When tantalum nitride in P6₃mc, hexagonal is calculated with r2SCAN, the DOS within ~0.2 eV of EF is 0.167 states/eV per atom, the average Fermi velocity is 2.836 10⁵ m/s, the direction-averaged ωp is 1.847 eV, the ħω_p,ab is 1.935 eV, the c-axis unscreened plasma energy is 1.655 eV and the orientationally averaged ρλ figure of merit is 46.97 10⁻¹⁶ Ω m².
When CsRb₃Br₄ in Pm3̄m, cubic is calculated with PBE, the formation energy from the elements is -1.84 eV/atom.